Compound, Symmetry, experiment, Theory, Magnetic moment [μB per atom]
MnNi3, "R-3m, #166", "MnNi3 (Cu3Au(L1_2) type, ordered, Pm-3m): saturation moment per atom = 1.1 μB (extrapolated to 0 K, highest reported value)", r2SCAN+rVV10, 1.38